Simulation summary

Compound; Symmetry; Case; Method; Remark; Calculated bandgap energy [eV]; experiment
Ba2RuZnO6; Fm-3m; -; BEEF-vdW; not the ground state; 0.00; -
BaGa4O7; Pmn21; +1% biaxial strain in the (001) plane, other dimensions held; DD-r2SCANH; -; 6.12; -
In4Al3Sb7; R3m; -; HSE06 hybrid DFT; -; 0.88; -
Sn2Ta2SSe7; P3m1; +1.6% biaxial strain in the (0001) plane, other dimensions held; HSE06+D3(BJ); -; 0.00; -
Pu4As3P; Pm-3m; -; rev-vdW-DF2; -; 0.00; -
In6Ag2Ga; P-3m1; on the lattice of Mg6Ag2Ga; SOGGA; -; 0.00; -
Ni5S; P-1; on the lattice of Pd5S; HISS; -; 0.00; -
Zr5Cu2In; I4/mmm; -; GGA-PBEsol; -; 0.00; -
GaAl4N5; I-4; +3% uniaxial strain along [110], other dimensions held; GW (G0W0@r2SCAN); -; 4.63; -
CuSn2O3; P4mm; -; DFT-LDA; -; 0.00; -
In5Al2As3Sb4; R3m; -; GGA-PBEsol; -; 0.00; -
Li2I3BrF2; I4mm; -; r2SCAN+D3(BJ); doubtful: the gap is so narrow that the bands may be crossed or inverted; 0.11; -
FeZn6; Fm-3m; spins alternating (111) planes; GGA-PBEsol; -; 0.00; -
CuNiO2; I4122; +3% biaxial strain in the (100) plane, other dimensions held; DFT-LDA; -; 0.00; CuNiO2 (phase not stated): band gap 2.4 eV (sol-gel film, grain size 115 nm)
Pb4BiSbBr2; P2/m; -; SCAN; -; 0.00; -
La2Co2SiGeP2; P21/m; spins alternating (010) planes; HISS; -; 0.00; -